Mo8Ta in I4/mmm, tetragonal (shear strain of +0.75% between the [001] and [100] directions) was studied in r²SCAN (remark: without LO-TO splitting), where its highest-frequency Γ mode without LO–TO splitting equals 279 1/cm.